Simulation summary

Within RPBE on r²SCAN geometries, cadmium diffusing by the vacancy mechanism in VN (P6̄m2, no. 187) (substituting for V, as a complex with a vacant V site) (remark: not checked against measurements; a structure wasn't relaxed in its final electronic state; activation energies built on it missed their lab check) is found to have a migration energy in the (001) plane of 2.53 eV, an upper-bound activation energy for migration in three dimensions of 2.80 eV and a highest transition-state energy among the impurity hops, referenced to the ground-state impurity–vacancy complex of 1.24 eV.